DFT results

LAK ΔSCF on r2SCAN geometries gives a random atom in amorphous mixed oxide of indium, gallium and zinc in the atomic proportions 10:1:1 (defect-free) (remark: not checked against measurements; a learned potential made the glass) a core-level In 3d binding-energy shift (relative to its element's mean in the defect-free film, mean over 8 sites) of 0.05 eV, a core-level In 3d binding-energy shift (relative to its element's mean in the defect-free film, lowest of 8 sites) of -0.16 eV, a core-level In 3d binding-energy shift (relative to its element's mean in the defect-free film, highest of 8 sites) of 0.32 eV, a scatter (1σ) of the core-level In 3d binding-energy shift (over 8 sites) of 0.18 eV, a core-level In 3d binding-energy shift (relative to its element's mean in the defect-free film, mean over the 4 sites where it's bonded to 5 O) of 0.13 eV and a core-level In 3d binding-energy shift (relative to its element's mean in the defect-free film, mean over the 4 sites where it's bonded to 6 O) of -0.02 eV. HSE06 ΔSCF on r2SCAN geometries predicts that an In atom (neighbours O at 2.03, 2.06, 2.15, 2.17 and 2.21 Å; nearest metal Ga at 3.17 Å) in amorphous In-Ga oxide (In:Ga = 1:1) (defect-free, quenched sample 1) (remark: not checked against measurements; a learned potential made the glass) has a core-level In 3d binding-energy shift (relative to its element's mean in the defect-free film) of -0.09 eV. LAK ΔSCF on r2SCAN geometries gives an In atom (with a share of the trapped electrons; neighbours O at 2.05, 2.10 and 2.24 Å; nearest metal Ga at 2.62 Å; 2.09 Å from the defect) at an O vacancy holding one H (charge -1; as H on metal; the missing O was bonded to 2 In, 1 Ga and 1 Zn; nearest metals Ga at 2.1 Å, In at 2.1 Å, Zn at 2.4 Å, In at 2.5 Å and In at 3.6 Å) in amorphous mixed oxide of indium, gallium and zinc in the atomic proportions 3:2:1 (remark: not checked against measurements; a learned potential made the glass; metals trap two of the electrons, and in HSE06 such forms are almost never as stable as charge +1; includes a lasting rearrangement of the glass; without the cell's charged background, about 0.2 eV higher per unit of positive charge) a core-level In 3d binding-energy shift (relative to its element's mean in the defect-free film) of -0.09 eV. r2SCAN ΔSCF predicts that an In atom (neighbours O at 2.03, 2.09, 2.11, 2.19 and 2.27 Å; nearest metal Zn at 3.07 Å) in amorphous InGaZnO4 (cooled at 3 K/ps) (defect-free, quenched sample 5) (remark: not checked against measurements; a learned potential made the glass) has a core-level In 3d binding-energy shift (relative to its element's mean in the defect-free film) of -0.16 eV.